Compound  Symmetry  Method  Result
Sc3As2S  P-3m1  HSE06  calculated energy gap 0.00 eV
ScAu2Ga  Fm-3m  PBEsol  ΔHf -0.65 eV atom⁻¹